cadmium monoxide (CdO) (space group P6_3/m), (0001) face, 7.4 Å film by vdW-DF2 -> ionization potential 6.2 eV
Al2In3PSb4 (010) surface (space group Cm), 8.8 Å film by HSE06 -> ionization potential 5.2 eV
CsCu5Se3 (100) surface (space group Pmma), 5.0 Å film by vdW-DF2 -> ionization potential 4.2 eV
Br3CsPd (010) surface (space group C2/m), 21.4 Å film by r²SCAN+SOC -> ionization potential 6.3 eV
ClLiO2 (space group P4_2/ncm), free-standing 2D crystal, 2 layers by r²SCAN+D3(BJ) -> ionization potential 5.0 eV
Pb3S5Zn2 (010) surface (space group C2/m), 6.1 Å film by HSEsol+SOC -> ionization potential 5.5 eV
AuSe3SrY (010) surface (space group P2_1/m), 10.2 Å film by r²SCAN+D3(BJ) -> ionization potential 5.4 eV
PtSSe3Zr, Sn on the Zr site (Sn_Zr) in a sheet, 1 in 6 by BLYP (remark: doubtful) -> ionization potential 5.4 eV
TiS2I2 (space group P-1), sheet, 1 layer by HISS -> ionization potential 6.7 eV
CaMgN3Ta (100) surface (space group P2_1/m), 11.5 Å film by BEEF-vdW -> ionization potential 3.1 eV
α-O4TeV (001) surface (space group P2_1/c), 18.1 Å film by HSE12 -> ionization potential 7.1 eV
SrI2 (space group Pbca), (010) surface, 7.6 Å film by GGA-PBEsol -> ionization potential 6.3 eV
CdO2Zn (010) surface (space group Pna2_1), 6.9 Å film by GGA-PBEsol -> ionization potential 5.9 eV
EuFSbZn (101) surface (space group P4/nmm), 7.7 Å film by GGA-PBEsol -> ionization potential 3.6 eV
chalcopyrite GaInSb2 (110) surface, 13.4 Å film by HSE06 -> ionization potential 4.9 eV
InNa5O4 (010) surface (space group Pmmn), 11.4 Å film by r²SCAN+rVV10 -> ionization potential 3.8 eV
hexagonal lanthanum sesquioxide (10-11) surface, 11.8 Å film by r²SCAN+D3(BJ)-ATM+SOC -> ionization potential 2.4 eV
Cl2HfTe2 (001) surface (space group C2/m), 12.9 Å film by HSE06 -> ionization potential 5.5 eV
Pb4SnSe2Te3 (space group C2/m), (010) surface, 4.4 Å film by HSE06 -> ionization potential 5.1 eV
Cs2AuCuSe2 (space group C2/m), (010) surface, 5.4 Å film by r²SCAN -> ionization potential 2.1 eV
CdHg2Se2Te (space group Cmc21), (100) surface, 19.8 Å film by HSE06 -> ionization potential 5.7 eV
cobaltic chloride (CoCl3) (space group P-31m), free-standing 2D crystal, 2 layers by HISS -> ionization potential 8.9 eV
Cd3S5Zn2, thin film exposing the (100) face, about 8 Å thick ({110} on the underlying cubic axes), with O for the outermost S by HSE06 -> ionization potential 6.1 eV
BiSe4Tl5 (010) surface (space group C2/m), 8.6 Å film by optB88-vdW -> ionization potential 4.6 eV
arsenious oxide (As2O3) (space group P2_1), free-standing 2D crystal, 2 layers by LDA -> ionization potential 6.2 eV
Rb2TeBr4I2 (space group I4/m), (101) surface, 19.1 Å film by GGA-PBEsol -> ionization potential 5.9 eV
HfSSe3Zr (space group Cm), free-standing 2D crystal, 1 layer by HISS -> ionization potential 6.6 eV
In2S2Se, sheet by MS0 -> ionization potential 6.8 eV
In2MnNiO6 (010) surface (space group P2_1/c), 8.0 Å film by r²SCAN -> ionization potential 6.2 eV
Cd4S5Zn (11-20) surface (space group R3m), 8.1 Å film by mBEEF -> ionization potential 6.5 eV
Li3Ni2O6Sb (010) surface (space group C2/m), 13.4 Å film by r²SCAN -> ionization potential 5.1 eV
Ag2BrCl (010) surface (space group Fmm2), 11.8 Å film by HSEsol -> ionization potential 7.0 eV